Simulation summary

formula & space group & case & theory & remark & electron effective mass [electron masses] \\
\hline
HfZr3O8 & Pm & +2.4% biaxial strain in the (001) plane, other dimensions held & PBEsol & doubtful & 1.54 \\